At the AM05 level, Ca incorporated on the Y sublattice (Ca_Y) in Mg₃Y₃PdGa₂ [P31m] (1 in 9) (remark: doubtful: it includes the strain energy of another functional's geometry) shows a substitution energy of 0.67 eV.

According to r²SCAN, Cd incorporated on the Mo sublattice (Cd_Mo) in molybdenum mononitride (MoN) [P3m1] (1 in 18) has a substitution energy of 1.91 eV.

According to rVV10, Ge incorporated on the Sb sublattice (Ge_Sb) (site 1 of 2) in SnSb₄Te₇ [P-3m1] (1 in 12) (remark: doubtful) has a substitution energy of 0.14 eV.

According to MS-PBEl, Pb incorporated on the Ga sublattice (Pb_Ga) (next to 1 As, 2 P and 1 Sb) in Ga₃PAsSb [Pmn2₁] (1 in 12) (remark: doubtful: it includes the strain energy of another functional's geometry) has a substitution energy of 1.54 eV.

At the LDA level, Au incorporated on the Zn sublattice (Au_Zn) in V₂Ir₃Zn [P4/mmm] (1 in 4) (remark: doubtful: it includes the strain energy of another functional's geometry) shows a substitution energy of 1.59 eV.

According to PET-OMAD-S (machine-learned potential), P substituting for Te (site 1 of 2) in Sc6As2Te3Se [P-1] (1 in 9) has a substitution energy of -0.56 eV.

At the PBEsol level, Sn incorporated on the Sb sublattice (Sn_Sb) in Pd₂SbTe₃ [P-3] (1 in 6) shows a substitution energy of -0.15 eV.

At the PET-OMat-S+D3(BJ) (machine-learned potential) level, K incorporated on the La sublattice (K_La) in LaCu₄In [F-43m] (1 in 4) shows a substitution energy of 2.33 eV.